According to r2SCAN meta-GGA, Sn2TaS6 (P-3m1, trigonal) (remark: doubtful: it includes the strain energy of another functional's geometry) has an E_f of -0.68 eV per atom.
According to r2SCAN+D3(BJ), PtSnS4 (P3m1, trigonal) has an E_f of -0.55 eV per atom.